Calculated properties

According to r2SCAN meta-GGA, a random alloy of In0.633Bi0.367N (P63mc, hexagonal) (remark: The cell didn't keep the structure that is given, since its atoms moved up to 1.6 Å from their sites, so its values are those of a distorted form) has an atomic volume of 17 A^3/atom.